crystal, space group, system, theory, remark, "distance from the Gd atom to its nearest neighbour, O (charge 0) [Å]", displacement of the Gd atom from the lattice site (charge 0) [Å]
Pb2ZrTiO6, R3m, "Gd on Pb's site, on the 3a site with 9 O neighbours at a mean 2.77 Å", r2SCAN, this charge state isn't settled, 2.32, 0.07